First-principles data

formula & space group & method & result \\
\hline
rhombohedral AlPN2 & R3m, #160 & PBEsol & density 3.461 g/cm3; ⟨d_NN⟩ 1.824 Å; unit-cell edge length a 3.269 Å; c 13.38 Å; average P-site bond length (first coordination sphere) 1.741 Å \\
cubic LiAl2 & Fm-3m, #225 & MS2 & density of states within about 0.2 eV of the Fermi energy 0.355 states/eV per atom; ⟨v_F⟩ 11.35 10⁵ m/s \\
tetragonal LiScCu2O4 & P4/mmm, #123 & optB88-vdW & density of states within about 0.2 eV of the Fermi energy 0.204 states/eV per atom \\
monoclinic FeZnPBr & Pm, #6 & PBE & unit-cell edge length a 6.907 Å; unit-cell edge length b 3.452 Å; c 7.133 Å; density 5.143 g/cm3; ⟨d_NN⟩ 2.443 Å; conventional-cell β 118.2 ° \\